Computed values

With rev-vdW-DF2, we obtain for an ordered monolayer of the amine C18H39N (R-NH2 → RNH2*, R = octadecyl) on clean copper (111) surface (4.55 molecules per nm², 1 per cell) (remark: this kind of calculation missed its lab check) a film thickness from the topmost atom of the uncoated substrate to the topmost atom of the monolayer, ignoring hydrogen of 20.6 Å.

With rev-vdW-DF2, we obtain for an ordered monolayer of the thiol C11H22S (R-SH → RS* + ½ H2, R = undec-10-enyl) on clean tungsten (110) surface (4.72 molecules per nm², 1 per cell) (remark: this kind of calculation missed its lab check) a film thickness from the topmost atom of the uncoated substrate to the topmost atom of the monolayer, ignoring hydrogen of 13.6 Å.

With rev-vdW-DF2, we obtain for an ordered monolayer of the carboxylic acid C13H23F3O2 (R-COOH → RCOO* + ½ H2, R = 12,12,12-trifluorododecyl) on bare Ru(0001) (3.17 molecules per nm², 1 per cell) (remark: this kind of calculation missed its lab check) a film thickness from the topmost atom of the uncoated substrate to the topmost atom of the monolayer, ignoring hydrogen of 12.9 Å.

With rev-vdW-DF2, we obtain for an ordered monolayer of the sulfonic acid C18H38O3S (R-SO3H → RSO3* + H*, R = octadecyl, H* on a surface anion) on HfO2(001) (monoclinic, clean surface) (2.53 molecules per nm², 2 per cell) (remark: this kind of calculation missed its lab check; includes a rearrangement of the surface) a film thickness from the topmost atom of the uncoated substrate to the topmost atom of the monolayer, ignoring hydrogen of 13.0 Å.

With rev-vdW-DF2, we obtain for an ordered monolayer of the alcohol C8H18O (R-OH → RO* + H*, R = octyl, H* on a surface anion) on bare Cu2O(111) (3.23 molecules per nm², 1 per cell) (remark: this kind of calculation missed its lab check; a non-stoichiometric surface may be more stable; protons moved, so the layer isn't quite the equation's product; includes a rearrangement of the surface) a film thickness from the topmost atom of the uncoated substrate to the topmost atom of the monolayer, ignoring hydrogen of 7.0 Å.

Calculations on an ordered monolayer of the thiol C12H23F3S (R-SH → RS* + H*, R = 12,12,12-trifluorododecyl, H* on a surface anion) on clean (0001) facet of α-phase Al2O3 (3.83 molecules per nm², 3 per cell) with rev-vdW-DF2 (remark: this kind of calculation missed its lab check; includes a rearrangement of the surface; a surface atom has sunk, which raises the work function, and another form may be as low) yield a film thickness from the topmost atom of the uncoated substrate to the topmost atom of the monolayer, ignoring hydrogen of 13.7 Å.

Calculations on an ordered monolayer of the thiol C10H5F17S (R-SH → RS* + ½ H2, R = 1H,1H,2H,2H-perfluorodecyl) on bare Mo(110) (3.58 molecules per nm², 1 per cell) with rev-vdW-DF2 (remark: this kind of calculation missed its lab check) yield a film thickness from the topmost atom of the uncoated substrate to the topmost atom of the monolayer, ignoring hydrogen of 14.2 Å.

With rev-vdW-DF2, we obtain for an ordered monolayer of the silanetriol C6H7F9O3Si (O-H* + R-Si(OH)3 → O-Si(OH)2R* + H2O, R = 1H,1H,2H,2H-perfluorohexyl) on (101) surface of α-cristobalite SiO2 with a single-silanol density of 4.9 nm⁻² (2.45 molecules per nm², 1 per cell) (remark: this kind of calculation missed its lab check; the silanes aren't cross-linked) a film thickness from the topmost atom of the uncoated substrate to the topmost atom of the monolayer, ignoring hydrogen of 7.3 Å.